Simulation summary

When ulexite (NaCaB₅O₆(OH)₆·5H₂O) is calculated with BLYP, the bulk modulus is 26 GPa.